{"formula": "pristine TiN(100)", "case": "MoF6 adsorbed on a full inhibitor layer of pyridine (bound by pyridine → C5H4N* + ½ H2; 4.5 per nm²), 1.78 nm² cell", "xc": "r2SCAN+rVV10", "remark": "its electronic state is in doubt; the adsorbed precursor is ionized, so this holds only at about one per cell", "shortest distance from the molecule's F to an inhibitor's H [Å]": 2.11, "elevation of the precursor's Mo above the highest non-hydrogen atom of the undisturbed layer [Å]": 2.1, "net charge of the adsorbed molecule by Bader charge analysis [e]": -1.00}